NbIrCo2 in P4/mmm, -0.8% biaxial strain in the (110) plane; DFT-PBEsol; lowest zone-centre optic mode frequency (negative when imaginary) 155.2 1/cm; dimensionless electron–phonon coupling λel-ph 0.245; 300 K electron mean free path 9.823 nm
Ba2 Ca1 O5 Si1 in P4̄2m, no. 111; MACE-MPA-0 (machine-learned potential) (remark: doubtful: the cell and its end members may not have kept one structure); excess enthalpy over a mechanical mixture of P4̄3m Ba₃SiO₅ and P4̄3m Ca₃SiO₅ 58.63 meV per atom
Cs3 S2 Se2 Ta1 in Fmm2, no. 42, under biaxial strain of +1% in the (001) plane; DD-r2SCANH; calculated Eg (direct) 4.587 eV
Ge2 Ir1 in Fm3̄m, no. 225, in the IrSn₂ lattice; DFT (LDA); electronic DOS in a window of about ±0.2 eV centered on the Fermi energy 0.501 states/eV per atom; average electron speed at the Fermi level 6.351 10⁵ m/s